Calculated properties

At the r2SCAN+U+rVV10 level, Cu19O20 [P-1] shows a density ρ of 6.24 g/cm^3, a signed distance to the hull of all other phases (positive above) of 33 meV/atom and a D(EF) of 0.06 per eV per atom. At the r2SCAN+rVV10 level, KTl6MoP8O16F16 [C2/m] shows a density ρ of 4.69 g/cm^3, a signed distance to the hull of all other phases (positive above) of 143 meV/atom and a crystal binding energy relative to isolated atoms of 4.53 eV per atom. Experiment gives RuSbAs (loellingite, Pnnm) a density of 8.45 g/cm³ (298 K). According to r²SCAN, RuSbAs [P21/c] has a density ρ of 8.62 g/cm^3, a signed distance to the hull of all other phases (positive above) of 20 meV/atom and a crystal binding energy relative to isolated atoms of 4.25 eV per atom. At the r²SCAN level, IrBi2 [P21/c] shows a density ρ of 13.48 g/cm^3, a signed distance to the hull of all other phases (positive above) of -2 meV/atom, a crystal binding energy relative to isolated atoms of 3.95 eV per atom and a D(EF) of 0.08 per eV per atom. According to r2SCAN+U, Mg4InV3P16O48 [P-1] has a density ρ of 3.03 g/cm^3 and a signed distance to the hull of all other phases (positive above) of 38 meV/atom. At the r²SCAN level, Hf2O(AsO4)2 [C2/m] shows a density ρ of 5.94 g/cm^3, a signed distance to the hull of all other phases (positive above) of -16 meV/atom and a crystal binding energy relative to isolated atoms of 5.87 eV per atom. At the r²SCAN level, Si4P2S5 [P42/mcm] shows a density ρ of 1.31 g/cm^3, a signed distance to the hull of all other phases (positive above) of 22 meV/atom and a crystal binding energy relative to isolated atoms of 4.21 eV per atom. At the r²SCAN level, Cu2NiSi [Cmce] shows a density ρ of 7.84 g/cm^3, a signed distance to the hull of all other phases (positive above) of 73 meV/atom, a crystal binding energy relative to isolated atoms of 4.48 eV per atom and a D(EF) of 0.44 per eV per atom. According to r²SCAN, ZnCN2 (zinc cyanamide) [I-42d] has a density ρ of 3.34 g/cm^3, a signed distance to the hull of all other phases (positive above) of -132 meV/atom and a crystal binding energy relative to isolated atoms of 4.80 eV per atom. According to r2SCAN+rVV10, Cs4Ni2Te5S [P1] has a density ρ of 5.06 g/cm^3, a signed distance to the hull of all other phases (positive above) of 62 meV/atom and a crystal binding energy relative to isolated atoms of 3.18 eV per atom. At the r2SCAN+rVV10 level, Ba3Si [Cmcm] (no spin) shows a density ρ of 3.96 g/cm^3, a crystal binding energy relative to isolated atoms of 3.15 eV per atom and a D(EF) of 0.812 per eV per atom. According to r2SCAN+U, Y7Cu16WO32 [P1] has a density ρ of 6.46 g/cm^3 and a signed distance to the hull of all other phases (positive above) of 40 meV/atom. According to r²SCAN, Ni4Al3Ge [R3] has a density ρ of 6.65 g/cm^3, a signed distance to the hull of all other phases (positive above) of 29 meV/atom and a D(EF) of 0.24 per eV per atom. At the r2SCANh level, Ca15Sc(BO3)(SeO3)15 [P1] shows a density ρ of 3.92 g/cm^3 and a signed distance to the hull of all other phases (positive above) of 16 meV/atom. At the r²SCAN level, Li2CdZn2SnS6 [P-4] shows a density ρ of 3.63 g/cm^3 and a crystal binding energy relative to isolated atoms of 3.32 eV per atom. At the r2SCAN+rVV10 level, CaAgSF [R-3m] shows a density ρ of 4.63 g/cm^3, a signed distance to the hull of all other phases (positive above) of 58 meV/atom and a crystal binding energy relative to isolated atoms of 4.54 eV per atom.